First-principles data

a free-standing (111) film of 5 cation layers cut from monoclinic (P21/c) Hf0.5Zr0.5O2, Hf and Zr in alternate planes, with 3 HCl taken up on each face per 49 Å² cell | r2SCAN+rVV10 (remark: not checked against measurements) | distance between cation planes 1 and 2, counting inward from the surface (average of top and bottom faces): 2.844 angstrom | distance between cation planes 2 and 3, counting inward from the surface (average of top and bottom faces): 2.838 angstrom
amorphous ternary oxide containing indium and zinc in a mole ratio of 5 to 1, O atom (neighbours Zn at 2.00 Å (which has 4 O), In at 2.10 Å (6 O), In at 2.12 Å (5 O); 3.22 Å from the defect) at an O vacancy holding one H (charge +1; as H on metal; the missing O was bonded to 3 In and 1 Zn; nearest metals In at 2.1 Å, In at 2.2 Å, In at 2.6 Å, Zn at 3.3 Å and In at 3.4 Å) | HSE06 on r2SCAN geometries (remark: such values missed their lab check; a learned potential made the glass) | ¹⁷O quadrupole coupling C_Q (eQV_zz/h): 4.98 MHz | electric-field-gradient (EFG) asymmetry η: 0.55
an extra Sn atom in amorphous ZrB2, relaxed from the largest voids, mean over sites | DFT (r2SCAN) (remark: not checked against measurements; a learned potential made the glass) | incorporation energy with respect to bulk Sn: 1.93 eV
HCOOH on CH2CHCH2-precovered Rh(211) (2.8 CH2CHCH2/nm²), 1.07 nm² cell | RPBE//rev-vdW-DF2 (remark: the same calculation in rev-vdW-DF2 missed its lab check on clean surfaces) | adsorption energy ΔE_ads (exothermic negative): 0.36 eV | ΔE_ads relative to the clean surface (positive = weaker adsorption): 0.74 eV
bare GaN(10-10) surface, Zr atom (bonded to 4 Cl, and to 2 N of the surface) of intact adsorbed ZrCl4, coverage 1.01 per nm² | r2SCAN on r2SCAN+rVV10 geometries | Zr Bader charge (ground state): 2.34 e
Al2Cu (I4/mcm, no. 140), randomly distributed S_Al substitutional defects, 2.9 per 100 lattice sites, or 4% of the Al sites | DFT-PBEsol (remark: many defects may have changed form on relaxing) | calculated density: 4.50 g/cm3 | volume change relative to the perfect crystal with the same number of lattice sites (uncertainty at least 0.5 percentage points): 0.1 %
reaction Ru(C2H5)Cp(CO)2* → Ru(C2H5)(CO)2* + (Cp)* on Ru(0001) precovered with 1.9 (Cp) per nm², 1.59 nm² cell | optB88-vdW//rev-vdW-DF2 (remark: the same calculation in rev-vdW-DF2 missed its lab check on clean surfaces' barriers; DFT didn't follow the whole path) | forward activation barrier from the adsorbed reactant: 0.97 eV | transition-state energy referenced to the vapour-phase reactant: -1.74 eV
As dangling bond (backed by two Ga) with added SH near the interface of Al2O3 on As-terminated GaAs(001), 0.7 Å into the GaAs from interface 1, the upper As-terminated (001) face of GaAs against Al2O3 | DFT (r2SCAN) (remark: one site in one model; the site was built around H, so may be tight; a lower structure may be missing; not checked against measurements) | BE relative to a free SH radical (positive = bound), charge state +1 initial and final: 1.07 eV
the gas-phase protolysis SiHCl(CH3)2 + HCl → SiHCl2CH3 + CH4 | ωB97X-D3(BJ) | entropy of reaction at 298 K and 1 bar: -5.9 J/(mol K) | ΔZPE of reaction: 7.8 kJ/mol
Q³ α-cristobalite SiO2(101) surface (4.9 SiOH nm⁻²), band of the bend of OH bonded to Si (mixed with the Si-O stretch of OH bonded to Si; motion of the slab's own bonds; the lower in wavenumber of 2 such; one mode per cell) at the reacting site before the step O-SiMe3* + AlCl3 → O-AlCl2* + SiMe3Cl (earlier: SiMe3(NMe2) binds at O-H and loses NMe2 as HNMe2), 1.6 nm² cell | DFT-PBEsol (remark: such values missed their lab check in r2SCAN+rVV10) | harmonic vibrational frequency: 873 cm^-1
gaseous Si(NMe2)3(OMe), name: tris(dimethylamino)(methoxy)silane | G0W0@ωB97X-D3(BJ)//ωB97X-D3(BJ) | vertical ionization energy from occupied level 7 (counted from the HOMO, degenerate levels as one): 12.9 eV | vertical ionization energy from occupied level 8 (counted from the HOMO, degenerate levels as one): 13.4 eV | vertical ionization energy from occupied level 9 (counted from the HOMO, degenerate levels as one): 13.7 eV | vertical ionization energy from occupied level 10 (counted from the HOMO, degenerate levels as one): 14.6 eV | vertical ionization energy from occupied level 11 (counted from the HOMO, degenerate levels as one): 14.8 eV | vertical ionization energy from occupied level 12 (counted from the HOMO, degenerate levels as one): 15.1 eV
Ga2O3 in the amorphous phase, Ga atom (bonded to 4 O; to 5 O without the defect; 2.20 Å from the defect) at an O vacancy holding two H (charge +2; as one H on metal and a hydroxyl; the missing O was bonded to 3 Ga; nearest metals Ga at 1.8 Å, Ga at 1.8 Å, Ga at 2.3 Å, Ga at 2.9 Å and Ga at 3.3 Å) | DFT (r2SCAN) (remark: such values missed their lab check; a learned potential made the glass) | ⁷¹Ga quadrupole coupling constant (C_Q): 14.5 MHz | electric-field-gradient (EFG) asymmetry η: 0.76
amorphous InGaZnO_x (In/Ga/Zn molar ratio 2/1/3), O atom (bonded to 1 Ga and 2 Zn at 1.79 to 1.96 Å), defect-free, quenched sample 7 | HSE06 on r2SCAN geometries (remark: such values missed their lab check; a learned potential made the glass) | ¹⁷O quadrupole coupling C_Q (eQV_zz/h): 4.81 MHz
amorphous Ga-Zn oxide (Ga:Zn = 1:2), Ga atom (bonded to 4 O; 3.34 Å from the defect) at an O vacancy holding one H (charge +1; as H on metal; the missing O was bonded to 1 Ga and 3 Zn; nearest metals Zn at 1.8 Å, Zn at 1.9 Å, Zn at 2.8 Å, Ga at 3.0 Å and Zn at 3.2 Å) | DFT (r2SCAN) (remark: not checked against measurements; a learned potential made the glass; includes a lasting rearrangement of the glass; without the cell's charged background, about 0.2 eV higher per unit of positive charge; with the core hole its sign may differ) | initial-state Ga 1s core-level binding energy shift relative to the Ga average in the defect-free film: -0.04 eV | Ga 1s BE shift (initial state only, same atom, defective minus pristine): -0.07 eV
CH3C(CH3)NH/HfN(100) with mixed Hf/N termination | rev-vdW-DF2 | change in zero-point vibrational energy (ZPVE) upon adsorption: -0.04 eV | Bader charge on the adsorbate (net): -1.15 e | ΔΦ_ads at an area of 1.03 nm² per adsorbate: 0.30 eV | highest unscaled harmonic adsorbate frequency ω_max: 3292 cm^-1
In at the coincidence interface of Rh(111) with β-Si3N4(0001), one solute atom per 1.56 nm², matched at 25:3 surface cells, rotated by 30°, Si3N4 strained by 2% and 2% | RPBE (remark: not checked against measurements; an idealized interface, with no sites tried inside the Si3N4) | minimum segregation energy over all sites, relative to a substitutional site in bulk Rh (negative if bound): -0.71 eV
MgZnO2 (Pmc21) with H on 1.56% of the O sites (6.6×10²⁰ cm⁻³), ordered alloy, periodic array of neutral dopants, site beside 2 Mg and 2 Zn, at the undoped r2SCAN lattice, site symmetry m, no spin-orbit coupling | TASK on r2SCAN geometries (remark: not checked against measurements; another form is close in energy, and other methods may prefer it) | free-electron count per dopant: 1
clean β-Si3N4(0001) slab, surface Si atom (bonded to 3 N, and to N of the adsorbate; 0.2 Å below the adsorbate-free surface's top heavy atom) beside reacted SiH3(NMe2) (split into C2H8NSi (on N and Si) and H (on Si)), coverage 0.67 per nm² | r2SCAN on r2SCAN+rVV10 geometries (remark: the surface is metastable, as it has a lower form; other products may be lower) | Si Bader charge (ground state): 3.02 e | QTAIM charge of Si in the presence of the core hole, including the hole's charge: 2.88 e
amorphous ternary oxide containing indium and zinc in a mole ratio of 2 to 1, Zn atom (bonded to 5 O; to 4 O without the defect; 3.44 Å from the defect) at an O vacancy holding one H (charge +1; as H on metal; the missing O was bonded to 3 In; nearest metals In at 1.7 Å, In at 2.0 Å, In at 3.3 Å, Zn at 3.5 Å and In at 3.6 Å) | HSE06 on r2SCAN geometries (remark: such values missed their lab check; a learned potential made the glass; includes a lasting rearrangement of the glass) | ⁶⁷Zn NMR quadrupolar coupling parameter C_Q: -17.7 MHz
amorphous InGaZnO4 surface with an OH density of 6.9 nm⁻², reaction O-HfCl3* + H2O → O-HfCl2(OH)* + HCl (co-reactant's ligand exchange; following O-H* + HfCl4 → O-HfCl3* + HCl; the grafted Hf is bonded to one O and one OH of the surface), 1.16 nm² cell | r2SCAN+rVV10 (remark: this method missed its lab check on barriers; a higher saddle may lie on the way; one patch of a glass that a learned potential made; other bonds change too; the reference surface relaxed to a lower form; the saddle may be that of another motion) | activation energy from the adsorbed state: 1.32 eV | ETS − E(separated reactants): 0.08 eV | overall energy barrier including desorption (largest rise from any state to a later one): 1.57 eV
amorphous InGaZnO_x (In/Ga/Zn molar ratio 1/1/2), In atom (bonded to 5 O; 3.58 Å from the defect) at interstitial H (charge -1; as H on metal; nearest metals Zn at 1.6 Å, Ga at 1.7 Å, Ga at 3.5 Å, In at 3.5 Å and In at 3.6 Å) | DFT (r2SCAN) (remark: not checked against measurements; a learned potential made the glass; usually not the lowest form at this charge; without the cell's charged background, about 0.2 eV higher per unit of positive charge; with the core hole its sign may differ) | initial-state In 1s core-level binding energy shift relative to the In average in the defect-free film: 0.28 eV | In 1s BE shift (initial state only, same atom, defective minus pristine): -0.36 eV
diamond (C), substitutional lithium impurity, charge +1, spin 1, about C3v symmetry, nucleus: C with 4 C at 1.53 to 1.55 Å, 2.33 Å from the atom with the most spin, mean of 6 alike | r2SCAN on HSE06 geometries (remark: may be spin-contaminated) | Voronoi atomic spin population ρ: 0.044 electrons
reaction NiCp(NO)* → Ni(NO)* + (Cp)* on Ni-terminated δ-Ni2Si(100) (axes b < a < c) precovered with 4.8 I per nm², 1.05 nm² cell | optB88-vdW//rev-vdW-DF2 (remark: the same calculation in rev-vdW-DF2 missed its lab check on clean surfaces' barriers; the saddle has no imaginary mode on a rigid slab; the clean surface was searched harder than the layer; it binds differently on the clean surface) | coverage-induced shift of the transition-state energy from its clean-surface value, both relative to the gas phase: 1.14 eV
fluorinated m-HfO2(001) (7.6 bridging F nm⁻²) after exchange of 2.8 O nm⁻² for 2 F apiece, reaction O(surface) + F2(g) → 2 F(surface) + 1/2 O2(g), 1.05 nm² cell | HSE06//r2SCAN+rVV10 (remark: not checked against measurements; a rebuilt layer, which a real surface needn't reach; the starting surface has a lower form) | cumulative average reaction energy up to this coverage, starting from zero: -4.81 eV